Computed values

tetragonal RbCu$_{4}$Se$_{3}$ (space group P4/mmm), r2SCAN-optimized geometry
functional: r2SCAN + spin-orbit coupling + Boltzmann transport with a constant relaxation time
remark: the same calculation in r2SCAN missed its lab check on Hall coefficients for a constant mean free path; so anisotropic that a polycrystal's value can lie far from the mean
ordinary weak-field Hall coefficient at 295 K (negative if electron-like) (field along a): 11.5 ×10⁻¹⁰ m³/C
ordinary weak-field Hall coefficient at 295 K (negative if electron-like) (field along c): 3.51 ×10⁻¹⁰ m³/C
ordinary weak-field Hall coefficient at 295 K (negative if electron-like) (averaged over directions): 8.85 ×10⁻¹⁰ m³/C

amorphous In-Ga-Zn oxide (In:Ga:Zn = 1:1:4), 13 O atoms (those within 4 Å of the defect) at interstitial H (charge -1; as H on metal; nearest metals Ga at 1.6 Å, Zn at 2.6 Å, Zn at 2.9 Å, Zn at 3.0 Å and Zn at 3.0 Å)
functional: DFT-r2SCAN
remark: not checked against measurements; a learned potential made the glass; usually not the lowest form at this charge; without the cell's charged background, about 0.2 eV higher per unit of positive charge
mean initial-state O 1s binding-energy shift (relative to the same atoms without the defect): -0.05 eV